DFT results

tetragonal CuInSe2(103) grown on tetragonal AgInS2(103), lattice match 3 by hybrid DFT (HSE06) (remark: not checked against measurements) -> valence offset (film less substrate) 0.62 eV, conduction offset (film less substrate) -0.10 eV
tetragonal CdZnTe2(112) [zincblende (110)] grown on cubic Y2O3(110) by r2SCAN+rVV10 with HSE06 band edges -> valence offset (film less substrate) 2.35 eV, conduction offset (film less substrate) -1.80 eV
cubic InSb(110) grown on chalcopyrite CuInTe2(110) by r2SCAN+rVV10 with HSE06 band edges -> valence offset (film less substrate) 0.38 eV, conduction offset (film less substrate) -0.36 eV
monoclinic LuNbO4(110) grown on orthorhombic BiTaO4(100) by r2SCAN+rVV10 with HSE06 band edges -> valence offset (film less substrate) 0.03 eV, conduction offset (film less substrate) 1.02 eV